DFT results

PBEsol on HSE06 bands+SOC predicts that holes in gamma-GaSe (space group R3m) has a maximum phonon energy of 38 meV.

PBEsol on HSE06 bands+SOC gives conduction electrons in CuBSeS (space group No. 9) a maximum phonon energy of 81 meV.

DFT (r2SCAN) predicts that intermetallic ScAl₃ (space group No. 194) has a maximum phonon energy of 45 meV.

DFT (r2SCAN) predicts that intermetallic CaPdIn₄ (space group No. 63) has a maximum phonon energy of 23 meV.

DFT (r2SCAN) predicts that HfNb15 (space group Pm-3m) has a maximum phonon energy of 26 meV.

PBEsol+SOC gives intermetallic TaW (space group No. 8) a maximum phonon energy of 26 meV.

DFT (r2SCAN) gives praseodymium silver antimonide (PrAgSb₂) (space group No. 129) a maximum phonon energy of 19 meV.

DFT (r2SCAN) predicts that yttrium gallium telluride (Y₂Ga₂Te) (space group No. 166) has a maximum phonon energy of 31 meV.